Computed values

Task: estimate the r2SCAN result for Al$_7$Ga$_8$Ge$_2$SiAs$_{14}$ (Cm).
Answer: net magnetic moment 0.0 μB per atom

Q: What does r²SCANh give for Sn$_7$PtSr$_{16}$O$_{32}$ (P2/m)?
A: The net magnetic moment is 0.0 μB per atom.

Task: estimate the r²SCAN+rVV10 result for Na2PdSe2 (Cmc21).
Answer: net magnetic moment 0.0 μB per atom

Q: What does r²SCAN+rVV10 give for YSi$_3$ (R$\bar{3}$m)?
A: The net magnetic moment is 0.0 μB per atom.

Task: estimate the HSE06 result for ordered Mg$_{0.75}$Cd$_{0.25}$S (Pmn2$_1$).
Answer: net magnetic moment 0.0 μB per atom

Task: estimate the r²SCAN+U result for Ge$_2$V$_2$O$_7$ (C2/c).
Answer: net magnetic moment 0.0 μB per atom

Q: What does r2SCAN give for BiAuNb$_6$ (Pmma)?
A: The net magnetic moment is 0.0 μB per atom.

Q: What does HSE06 give for Ra2MgH2O2 (I4/mmm)?
A: The net magnetic moment is 0.0 μB per atom.

Q: What does r²SCANh give for ordered Ge$_{0.5}$Si$_{0.5}$O$_2$ (C222$_1$)?
A: The net magnetic moment is 0.0 μB per atom.

Task: estimate the r²SCANh result for Sn$_8$PtSrBa$_6$O$_{24}$ (Amm2).
Answer: net magnetic moment 0.0 μB per atom

Q: What does r2SCAN give for Ti$_4$Sr$_4$CN$_7$ (P$\bar{4}$2m) (remark: the magnetic order is undecided)?
A: The net magnetic moment is 0.0 μB per atom.

Task: estimate the r2SCAN result for WV$_4$C$_4$ (P2$_1$/c).
Answer: net magnetic moment 0.0 μB per atom

Task: estimate the r²SCAN+rVV10 result for Hf$_5$Tl$_2$Rb$_2$O$_{12}$ (P$\bar{3}$).
Answer: net magnetic moment 0.0 μB per atom

Q: What does r2SCAN give for Pd$_3$Te$_2$ (P2$_1$/m)?
A: The net magnetic moment is 0.0 μB per atom.

Task: estimate the r2SCAN result for Ba$_3$O$_8$ (Fmmm).
Answer: net magnetic moment 0.0 μB per atom

Q: What does r²SCAN+rVV10 give for Zn8B12O25 (Amm2)?
A: The net magnetic moment is 0.0 μB per atom.

Task: estimate the r2SCAN result for Ni$_3$GeN (Pm$\bar{3}$m).
Answer: net magnetic moment 0.0 μB per atom

Q: What does r2SCAN give for ZrN$_2$ (I4/mcm)?
A: The net magnetic moment is 0.0 μB per atom.

Q: What does r²SCAN+U give for Ba$_3$HgMn$_4$S$_8$O$_{32}$ (P1)?
A: The net magnetic moment is 0.2 μB per atom.

Q: What does r²SCAN+rVV10 give for InMg$_2$LiO$_4$ (I$\bar{4}$m2)?
A: The net magnetic moment is 0.0 μB per atom.

Q: What does r2SCAN give for Ga$_2$Ni (Fm$\bar{3}$m)?
A: The net magnetic moment is 0.0 μB per atom.

Q: What does r²SCAN+rVV10 give for W$_6$TiLiSi$_{14}$N$_{28}$ (R3)?
A: The net magnetic moment is 0.0 μB per atom.

Task: estimate the r2SCAN result for Hf$_2$Sc$_6$KN$_9$ (P$\bar{3}$m1).
Answer: net magnetic moment 0.0 μB per atom

Task: estimate the HSE06 result for SrBON (P2$_1$/c).
Answer: net magnetic moment 0.0 μB per atom

Q: What does HSE06 give for AlRu$_6$ZrC$_2$ (Fm$\bar{3}$m)?
A: The net magnetic moment is 0.0 μB per atom.

Q: What does r²SCAN+rVV10 give for Cu$_5$Th$_2$Sr$_2$LiNaSi$_5$ (R3m)?
A: The net magnetic moment is 0.0 μB per atom.

Q: What does r2SCAN give for Co$_3$Si (Cmcm)?
A: The net magnetic moment is 0.9 μB per atom.

Q: What does r2SCAN give for Cd$_2$Sr$_2$P$_2$Se (R$\bar{3}$m)?
A: The net magnetic moment is 0.0 μB per atom.

Task: estimate the HSE06+D3 result for SnP$_2$S$_7$ (C2).
Answer: net magnetic moment 0.0 μB per atom

Task: estimate the r²SCAN+rVV10 result for Ga$_3$ZnHgAs$_3$Se$_2$ (P1).
Answer: net magnetic moment 0.0 μB per atom

Task: estimate the r2SCAN result for ThRuGaH2 (P63/mmc).
Answer: net magnetic moment 0.0 μB per atom

Task: estimate the r2SCAN result for HfGa$_8$In$_2$MnF$_{36}$ (C2) (remark: the magnetic order is undecided).
Answer: net magnetic moment 0.1 μB per atom